At the r²SCAN+U shifted to the HSE06 gap level, Rb₃UF₈ (No. 139) shows a refractive index at 589 nm (across c) of 1.51 and a refractive index at 589 nm (along c) of 1.50.

According to r²SCAN + spin-orbit coupling, NaCd$_{2}$AlO$_{4}$ (I-42m) has a r2SCAN gap with the coupling of 1.76 eV.

At the r²SCAN+U level, Fe$_{3}$O$_{2}$(BO$_{3}$) ludwigite (Pbam) shows an electron mass (along c) of 20 m_e.

According to r²SCAN+rVV10, Rb$_{2}$AuInBr$_{6}$ (P1) has an electrons per atom (filled shells, In 5p) of 1.5, an electrons per atom (filled shells, Br 4p) of 5.5 and a band centre from the valence band top (filled shells, Br 4p) of -1.54 eV.

According to r2SCAN meta-GGA, GdTcRhSi₂ (No. 119) has an interband ε2 (3 eV) of 10 and an interband ε2 (5 eV) of 8.8.

According to r²SCAN+U+rVV10 shifted to the HSE06 gap, KVSbI$_{6}$ (P312) has a refractive index at 589 nm (across c) of 2.53 and a refractive index at 589 nm (along c) of 2.39.

At the r²SCAN+rVV10 level, Rb$_{2}$CeTe$_{3}$ (C2/m) shows an electrons per atom (filled shells, Rb 4p) of 6.0, a band centre from the valence band top (filled shells, Rb 4p) of -10.51 eV, an electrons per atom (filled shells, Ce 5d) of 2.1, an electrons per atom (filled shells, Ce 4f) of 1.1, a band centre from the valence band top (filled shells, Ce 4f) of -0.28 eV and an electrons per atom (filled shells, Te 5s) of 1.7.

At the r2SCAN meta-GGA level, Hf$_{2}$ZnAl$_{5}$ (Pbam) shows an absorption of a small sphere in water (400 to 700 nm) of 13 μm²/μm³ and an absorption of a small sphere in water (700 to 1350 nm) of 7.2 μm²/μm³.